Computed values

LiAgPb2Cl6 [R3] was studied in DD-r²SCANH, where its energy at which optical absorption first reaches 10 per micrometre equals 5.652 eV, its reflectance at 589 nm equals 10.82 %, its optical constant n at 589 nm equals 1.980, its optical constant k at λ = 589 nm equals 0.000, its optical constant n at 193 nm equals 2.852 and its optical constant k at λ = 193 nm equals 0.642.